| Crystal | Symmetry | Case | Method | Remark | Result | observed |
|---|---|---|---|---|---|---|
| lithium scandium oxide (LiScO$_{2}$) | R$\bar{3}$m | - | SevenNet-l3i5+D3(BJ) (machine-learned potential) | - | enthalpy of formation -2.91 eV/atom | - |
| La2NiSnO6 | P4/mmm | at 6 GPa | AM05 | - | net magnetic moment μ 0.05 Bohr magnetons per atom | - |
| SrNiSn$_{3}$ | I4mm | - | HSEsol | - | computed band gap 0.00 eV | band gap = 0 eV (a metal, no gap) |
| ordered InTe$_{0.25}$Se$_{0.25}$S$_{0.5}$ | P1 | 50% unlike-species pairs, Cm ordering | rev-vdW-DF2 | - | computed band gap 0.36 eV | - |
| AuNi2InSn4 | P-3m1 | -1% biaxial strain in the (11-20) plane | HSE12 | - | computed band gap 0.00 eV | - |
| Sr$_{2}$LuFeO$_{6}$ | Fm$\bar{3}$m | -1% equibiaxial strain in (001) | GGA-PBEsol | not the ground state | max. atomic spin moment m$_{s}$ 2.325 Bohr magnetons; strain energy per atom 3.007 meV per atom; mean in-plane stress σ$_{∥}$ (positive = tensile) -3.613 GPa | - |
| Nb$_{2}$CrN$_{3}$ | I4/mmm | - | GGA-PBEsol | - | density of states N(E) averaged over approximately E$_{F}$ ± 0.2 eV 0.499 states/eV per atom; spin polarisation in the vicinity of the Fermi level 9.51 %; max. atomic spin moment m$_{s}$ 2.478 Bohr magnetons | - |
| ZrPdSi | P63mc | - | MS0 | - | enthalpy of formation -0.88 eV/atom | - |
| C$_{18}$H$_{12}$Br$_{4}$ | P$\bar{1}$ | external pressure of 4 GPa | rVV10 | - | wavenumber of the lowest-lying optical phonon at the Brillouin zone centre (negative if imaginary) 48.11 cm^-1 | - |
| In$_{2}$Ga$_{2}$BAs$_{5}$ | R3m | -3% equibiaxial strain in (0001) | r2SCAN meta-GGA | - | volume 22.2 Å³/atom | - |
| Ti$_{2}$V$_{2}$C$_{3}$ | C2/m | -1.5% equibiaxial strain in (001) | GFN1-xTB (tight binding) | - | strain energy per atom 5.307 meV per atom; mean in-plane stress σ$_{∥}$ (positive = tensile) -6.186 GPa | - |
| Na$_{4}$WO$_{5}$ | I4 | - | GGA-PBEsol | without LO-TO splitting | top zone-centre optical mode 805 cm^-1 | - |
| CuScTe$_{2}$ | P$\bar{4}$m2 | - | r2SCAN+D3(BJ) | - | volume 29.1 Å³/atom | - |
| argyrodite Li$_{6}$PO$_{5}$Br | - | +1.5% equibiaxial strain in (001) | GGA-PBEsol | - | electron effective mass 0.54 m₀ | - |
| VNO$_{2}$F$_{6}$ | Cmmm | - | r2SCAN+D3(BJ) | - | volume 12.0 Å³/atom | - |
| hafnium tungstate (HfW$_{2}$O$_{8}$) | P$\bar{3}$m1 | +2% equibiaxial strain in (0001) | rev-vdW-DF2 | - | strain perpendicular to the (0001) plane -7.928 % | - |